Calculated properties

r2SCAN+rVV10 predicts that the etch step (*O)3Ge(OH) + HCl(g) → (*O)3GeCl + H2O(g) (HCl replacing OH; Ge in place of the reacting Si atom) on α-cristobalite SiO2(101) with 4.9 single silanols per nm² (1.63 nm² cell) has a change in zero-point energy from the adsorbed reactant to the transition state of 0.05 eV, a zero-point correction to the barrier measured from the separated reactants of 0.11 eV, a ZPE correction to E_ads (before reaction) of 0.06 eV and a ZPE(separated products) − ZPE(separated reactants) of 0.04 eV.
r2SCAN+rVV10 predicts that the etch step (*Ge)SiCl3 → *GeCl + SiCl2(g) (SiCl2 leaving; once the site has reacted with 2 HCl) on Cl/Si0.5Ge0.5(100)-(2×1) at a coverage of one Cl on each dimer atom (starting coordination of the Si site: 3 Cl at 2.03, 2.03, 2.04 Å + 1 Ge at 2.43 Å, scissile bonds 2.03 and 2.43 Å, A_cell = 1.22 nm²) (remark: includes the strain of a crowded layer; one random arrangement of the alloy) has a zero-point correction to the activation barrier of -0.05 eV.
r2SCAN+rVV10 predicts that the reaction SiH3* + H* → SiH2* + H2(g) (elimination from an adsorbed fragment; the group's H leaves with the other site's H, and its Si atom bonds to that site) at neighbouring atoms of two dimers in one row (Si-SiH3 and Si-H) on otherwise H-covered Si(001)-2×1 (2.36 nm² cell) has a zero-point vibrational energy correction to the barrier height of -0.11 eV and a ΔZPE of reaction (to separated products) of -0.15 eV.
r2SCAN+rVV10 predicts that the etch step HBr(g) → Br (on 1 Mo) + H (on 2 Mo) (HBr splitting its H-Br bond, starting over Mo and S) on monolayer MoS2, with one top S in 16 missing (1.40 nm² supercell) has a ZPVE correction to the activation barrier from the adsorbed state of -0.10 eV, a ΔZPE‡ (separated reactants → TS) of -0.07 eV, a zero-point energy correction to the pre-reaction adsorption energy of 0.02 eV and a ΔE_ZPE for the reaction, from isolated reactants to product of 0.06 eV.